niobium rhenium sulfide (Nb3ReS8) (No. 187) | r2SCAN+D3(BJ) | density 5.253 g/cm^3 | average distance from each atom to its closest neighbor 2.447 Å | lattice parameter a 3.309 Å | c 24.05 Å | Nb-site bond length averaged over the 6 nearest neighbours 2.464 Å
magnesium tin selenide (MgSn2Se3) (No. 12), C2/m order | HSE | density 5.482 g/cm^3 | average distance from each atom to its closest neighbor 2.831 Å | lattice parameter a 7.191 Å | lattice constant b 12.37 Å | c 7.199 Å | β (conventional cell) 109.4 °
Sc2SbS (No. 166) | r²SCAN | density 4.752 g/cm^3 | average distance from each atom to its closest neighbor 2.720 Å | lattice parameter a 3.884 Å | c 19.55 Å | Sb-site bond length averaged over the 6 nearest neighbours 2.889 Å
LiCdInTe2Se (No. 1), P1 order with 50% unlike pairs | HSE | density 4.989 g/cm^3 | average distance from each atom to its closest neighbor 2.665 Å | lattice parameter a 7.734 Å | lattice constant b 7.739 Å | c 7.755 Å